DFT results

Formula & Symmetry & Case & Functional & Magnetic moment of Co [μB] \\
\hline
platinum & Fm$\bar{3}$m, cubic & solute element Co at the (111)-oriented free surface, unreconstructed stepped (332) surface, 12.8 Å wide terraces, close-packed B steps with triangular microfacets, one first-layer Pt at the terrace center replaced by Co every 8.3 Å parallel to the step & LDA on rescaled PBEsol geometries & 1.9 \\